[r²SCAN] the Si vacancy on Mo/Si-terminated C11b MoSi2(110), ideal cut (remark: not checked against measurements; this ideal face wouldn't be stable in equilibrium): Vineyard attempt frequency (across [-110]) = 11 THz, magnitude of the saddle's imaginary frequency (across [-110]) = 2.1 THz